First-principles data

Zr₅Sn₃Si (P6₃/mcm), (101̄1) surface, terminated by half a plane of Zr₂Si over Sn by r2SCAN => work function 3.81 eV